{"formula": "HCOO adsorbed at Ru(10-15) with 1.2 nm⁻² of pre-adsorbed chd", "case": "1.69 nm² cell, chd: 1,3-cyclohexadiene", "xc": "optB88-vdW//rev-vdW-DF2", "remark": "the same calculation in rev-vdW-DF2 missed its lab check on clean surfaces; the clean surface's cell may differ in width", "shift in adsorption energy vs. the clean surface (positive if weaker) [eV]": 0.13}